Task: estimate the r²SCAN+rVV10 result for the ligand transfer F* + BCl3 → Cl* + BFCl2, which hands Cl to a top Hf atom (originally bonded to 5 F and 3 O; already with 2 Cl in place of as many F; already 2.8 Å from its original site) on F-terminated m-HfO2(-111) (18.3 F nm⁻²) (surface area of 1.31 nm² per cell) (remark: other bonds change too; the starting surface has a lower form; the surface is metastable, as it has a lower form).
Answer: new chlorine–hafnium bond length in the product 2.53 Å